First-principles data

a regular Si-O bond near the interface of orthorhombic Hf0.5Zr0.5O2(100) on amorphous SiO2, 0.6 Å into the amorphous SiO2 from interface 1, total charge 0, reaction: Si-O + H2 → Si-H + H-O | r2SCAN+rVV10 + transition-state theory with a kT/h prefactor (remark: one path at one site in one model; may include a change elsewhere in the stack; not checked against measurements) | log10 of the ZPE-corrected forward rate constant in s⁻¹ at 125 °C: -24.0 | log10 of the ZPE-corrected forward rate constant in s⁻¹ at 400 °C: -8.7 | log10 of the ZPE-corrected reverse rate constant in s⁻¹ at 125 °C: 6.8 | log10 of the ZPE-corrected reverse rate constant in s⁻¹ at 400 °C: 9.5
near-interface Ge dangling bond backed by three O, GeO₂ on Ge(111), 5.9 Å into the amorphous GeO2 from interface 2, total charge 0, reaction: Ge• + H2 → Ge-H + H | HISS + transition-state theory with a kT/h prefactor (remark: one path at one site in one model; not checked against measurements) | log10 of the ZPE-corrected forward rate constant in s⁻¹ at 125 °C: 1.2 | log10 of the ZPE-corrected forward rate constant in s⁻¹ at 400 °C: 6.2
regular carbon-carbon bond close to the polar-face 4H-SiC/SiO₂ interface in model 4, 1.1 Å into the 4H-SiC from interface 1, the Si face, (0001), of 4H-SiC against SiO2, total charge 0, reaction: C-C + HCl → C-Cl + H-C | HSE06 + transition-state theory with a kT/h prefactor (remark: one path at one site in one model; more than one step, with one saddle converged; not checked against measurements) | log10 of the ZPE-corrected forward rate constant in s⁻¹ at 125 °C: -43.9 | log10 of the ZPE-corrected forward rate constant in s⁻¹ at 400 °C: -20.4
Si2N• dangling-bond center near the nitrided SiO₂/Si(001) interface, 1.9 Å into the amorphous SiO2 from interface 2, total charge -1, reaction: N-H + H in a bond of the channel → bare N + H2 | HSE06 + transition-state theory with a kT/h prefactor (remark: one path at one site in one model; the bonds that change differ from those named; not checked against measurements) | log10 of the ZPE-corrected forward rate constant in s⁻¹ at 125 °C: -0.9 | log10 of the ZPE-corrected forward rate constant in s⁻¹ at 400 °C: 5.0
N vacancy near the interface of Si₃N₄ on the polar faces of GaN, 5.1 Å into the amorphous Si3N4 from interface 1, the Ga face, (0001), of GaN against Si3N4, total charge +1, reaction: among the atoms of the N vacancy + H2, a step that breaks Si-N, Si-N and H-H and forms H-Si, N-Si, Si-H, Si-H and Si-N | r2SCAN + transition-state theory with a kT/h prefactor (remark: one path at one site in one model; a more direct path may be much lower; not checked against measurements) | log10 of the ZPE-corrected forward rate constant in s⁻¹ at 125 °C: 6.5 | log10 of the ZPE-corrected forward rate constant in s⁻¹ at 400 °C: 9.3
Si dangling-bond centre with three Si neighbours near the interface of SiO₂ and Si₀.₇₅Ge₀.₂₅(001) strained to Si, 0.8 Å into the Si0.75Ge0.25 from interface 2, total charge 0, reaction: Si• + HCl → Si-Cl + H | HISS + transition-state theory with a kT/h prefactor (remark: one path at one site in one model; the released atom ends up bonded, not free; not checked against measurements) | log10 of the ZPE-corrected forward rate constant in s⁻¹ at 125 °C: 7.5 | log10 of the ZPE-corrected forward rate constant in s⁻¹ at 400 °C: 9.9 | log10 of the ZPE-corrected reverse rate constant in s⁻¹ at 125 °C: -3.9 | log10 of the ZPE-corrected reverse rate constant in s⁻¹ at 400 °C: 3.2
regular O atom near the interface of HfO2/SiO2 on Si(001), 1.3 Å into the amorphous SiO2 from interface 4, the lower (001) face of Si against SiO2, total charge +1, reaction: H in a bond of the channel → H on the interface's O | HSE06 + transition-state theory with a kT/h prefactor (remark: one path at one site in one model; not checked against measurements) | log10 of the ZPE-corrected forward rate constant in s⁻¹ at 125 °C: -11.1 | log10 of the ZPE-corrected forward rate constant in s⁻¹ at 400 °C: -1.0 | log10 of the ZPE-corrected reverse rate constant in s⁻¹ at 125 °C: -6.6 | log10 of the ZPE-corrected reverse rate constant in s⁻¹ at 400 °C: 1.6
a-HfO₂/a-InGaZn₄O₇ interface with a nearby oxygen vacancy, 6.6 Å into the amorphous InGaZn4O7 from interface 2, total charge 0, reaction: the O vacancy + H2 → 2 H on its cations | RPBE + transition-state theory with a kT/h prefactor (remark: one path at one site in one model; not checked against measurements) | log10 of the ZPE-corrected forward rate constant in s⁻¹ at 125 °C: 3.4 | log10 of the ZPE-corrected forward rate constant in s⁻¹ at 400 °C: 7.5 | log10 of the ZPE-corrected reverse rate constant in s⁻¹ at 125 °C: 1.8 | log10 of the ZPE-corrected reverse rate constant in s⁻¹ at 400 °C: 6.6
near-interface regular Ga–O bond, a-Al₂O₃ on a-InGaZnO₄, 2.3 Å into the amorphous InGaZnO4 from interface 1, total charge 0, reaction: among the atoms of Ga-O + H2, a step that breaks Ga-O, In-O, In-O, In-O, Zn-O, Zn-O, Zn-O, O-Al and H-H and forms In-O, In-O, Zn-O, Zn-H, Zn-O, O-H and O-Al | HSE06 + transition-state theory with a kT/h prefactor (remark: one path at one site in one model; a more direct path may be much lower; may include a change elsewhere in the stack; not checked against measurements) | log10 of the ZPE-corrected forward rate constant in s⁻¹ at 125 °C: 1.3 | log10 of the ZPE-corrected forward rate constant in s⁻¹ at 400 °C: 6.3 | log10 of the ZPE-corrected reverse rate constant in s⁻¹ at 125 °C: 8.7 | log10 of the ZPE-corrected reverse rate constant in s⁻¹ at 400 °C: 10.7
a regular Hf-O bond near the interface of amorphous HfO2 on amorphous SiO2, 2.1 Å into the amorphous HfO2 from interface 1, total charge 0, reaction: Hf-O + HF → Hf-F + H-O | HSE06 + transition-state theory with a kT/h prefactor (remark: one path at one site in one model; not checked against measurements) | log10 of the ZPE-corrected forward rate constant in s⁻¹ at 125 °C: -2.1 | log10 of the ZPE-corrected forward rate constant in s⁻¹ at 400 °C: 4.2
an O vacancy near the interface of Al2SiO5 on GaN(0001), 0.8 Å into the amorphous Al2SiO5 from interface 1, the Ga face, (0001), of GaN against Al2SiO5, total charge +1, reaction: H in the O vacancy → the vacancy + H on a nearby anion | r2SCAN + transition-state theory with a kT/h prefactor (remark: one path at one site in one model; not checked against measurements) | log10 of the ZPE-corrected forward rate constant in s⁻¹ at 125 °C: -17.9 | log10 of the ZPE-corrected forward rate constant in s⁻¹ at 400 °C: -5.1
O vacancy in the near-interface region of amorphous Al₂O₃ on (001)-oriented bixbyite In₂O₃, 1.2 Å into the amorphous Al2O3 from interface 1, total charge +1, reaction: H in the O vacancy → the vacancy + H on a nearby anion | HISS + transition-state theory with a kT/h prefactor (remark: one path at one site in one model; may include a change elsewhere in the stack; not checked against measurements) | log10 of the ZPE-corrected forward rate constant in s⁻¹ at 125 °C: -5.2 | log10 of the ZPE-corrected forward rate constant in s⁻¹ at 400 °C: 2.5 | log10 of the ZPE-corrected reverse rate constant in s⁻¹ at 125 °C: 8.5 | log10 of the ZPE-corrected reverse rate constant in s⁻¹ at 400 °C: 10.5
an N dangling bond (backed by two Si) near the interface of Si3N4 on Si(001), 1.6 Å into the amorphous Si3N4 from interface 1, total charge 0, reaction: N-H → bare N + H on a nearby anion | r2SCAN + transition-state theory with a kT/h prefactor (remark: one path at one site in one model; not checked against measurements) | log10 of the ZPE-corrected forward rate constant in s⁻¹ at 125 °C: -2.5 | log10 of the ZPE-corrected forward rate constant in s⁻¹ at 400 °C: 4.0
an O vacancy near the interface of amorphous Al2O3 on SnO(001), 2.7 Å into the SnO from interface 1, total charge +1, reaction: H in the O vacancy → the vacancy + H on a nearby anion | HISS + transition-state theory with a kT/h prefactor (remark: one path at one site in one model; not checked against measurements) | log10 of the ZPE-corrected forward rate constant in s⁻¹ at 125 °C: -8.6 | log10 of the ZPE-corrected forward rate constant in s⁻¹ at 400 °C: 0.4 | log10 of the ZPE-corrected reverse rate constant in s⁻¹ at 125 °C: 6.7 | log10 of the ZPE-corrected reverse rate constant in s⁻¹ at 400 °C: 9.5
regular Hf-O bond near the interface of amorphous HfO2 on monolayer WSe2, 2.4 Å into the amorphous HfO2 from interface 1, total charge 0, reaction: Hf-O + H2O → Hf-OH + H-O | RPBE + transition-state theory with a kT/h prefactor (remark: one path at one site in one model; not checked against measurements) | log10 of the ZPE-corrected forward rate constant in s⁻¹ at 125 °C: 1.0 | log10 of the ZPE-corrected forward rate constant in s⁻¹ at 400 °C: 6.1
regular network O atom close to the interface of amorphous Al₂O₃ on amorphous In₃GaZn₂O₈, 0.1 Å into the amorphous In3GaZn2O8 from interface 1, total charge +1, reaction: O-H → H on another O, sought towards the channel's middle | HISS + transition-state theory with a kT/h prefactor (remark: one path at one site in one model; not checked against measurements) | log10 of the ZPE-corrected forward rate constant in s⁻¹ at 125 °C: 9.0 | log10 of the ZPE-corrected forward rate constant in s⁻¹ at 400 °C: 10.8 | log10 of the ZPE-corrected reverse rate constant in s⁻¹ at 125 °C: 3.3 | log10 of the ZPE-corrected reverse rate constant in s⁻¹ at 400 °C: 7.5